Calculated properties

We ran PET-OMat-S (machine-learned potential) on a neutral Ni vacancy in Sc5RuNi2 (I4/mcm) (32-atom cell, from the pure elements) and found that its defect formation energy is 1.17 eV.